r2SCAN meta-GGA run on BaNi20N4 in P4/mmm, #123 finished: shear modulus = 37 GPa, Young's modulus = 99 GPa
r2SCAN+rVV10 run on Gd2IrTe in Pnma, #62 finished: bulk modulus = 78 GPa
r2SCAN meta-GGA run on ScMg3 in I-43m finished: calculated band gap = 0.0 eV
r2SCAN meta-GGA run on YZrRh2(311) surface in Fm-3m, #225 finished: surface energy = 1.5 J/m2